First-principles data

Calculations on the second transition structure in the aqueous cleavage of the silicon-silicon bond of SiF<sub>3</sub>-SiH<sub>2</sub>OH (a cluster model of silicon) by F⁻ (3 further explicit waters, etchant at 1 mol/L, associative path; at this point: Si-O forms, Si-Si breaks and H transfer) with ωB97M-V/SMD//B3LYP-D4 yield a Wiberg bond order (WBO) of the silicon–silicon bond to the leaving group of 0.20, an IAO charge on the central Si atom of 1.98 e, an intrinsic atomic orbital (IAO) charge of the departing silicon of 0.17 e and a Wiberg index of the developing Si···O bond of 0.61.
Calculations on the second transition state in the aqueous oxidation of the Si-Si bond of Si(SiH3)(SnH3)(OH)-SiH3 (a cluster model of SiGeSn) by H2O2 (3 further explicit waters, etchant at 1 mol/L, multistep oxidation; at this point: Si-O forms, Si-Si breaks, O-O breaks and 2 H transfers) with ωB97M-V/SMD//B3LYP-D4 yield a Wiberg bond order (WBO) of the silicon–silicon bond to the leaving group of 0.73, an IAO charge on the central Si atom of 0.75 e and an intrinsic atomic orbital (IAO) charge of the departing silicon of 0.33 e.
With ωB97M-V/SMD//B3LYP-D4, we obtain for the second intermediate in the aqueous cleavage of the Si-Si bond of Si(SiH3)3-SiH3 (a cluster model of silicon) by OH⁻ with N(CH3)4⁺ (3 further explicit waters, etchant at 1 mol/L, its parts already together, associative path; at this point: with the bond broken and a new group on the center) a Wiberg bond order (WBO) of the silicon–silicon bond to the leaving group of 0.03, an IAO charge on the central Si atom of 0.47 e, an intrinsic atomic orbital (IAO) charge of the departing silicon of -0.22 e and a Si–O Wiberg index for the newly created bond of 0.74.
Calculations on the earliest intermediate in the solution-phase (aqueous) Si-Si bond cleavage of SiF<sub>3</sub>-SiH<sub>3</sub> (silicon cluster model) by NH<sub>2</sub>O⁻ (3 further explicit waters, etchant at 1 mol/L, associative path; at this point: adduct) with ωB97M-V/SMD//B3LYP-D4 yield a Wiberg bond order (WBO) of the silicon–silicon bond to the leaving group of 0.89, an IAO charge on the central Si atom of 1.63 e, an intrinsic atomic orbital (IAO) charge of the departing silicon of 0.29 e and a Si–N Wiberg index for the newly created bond of 0.43.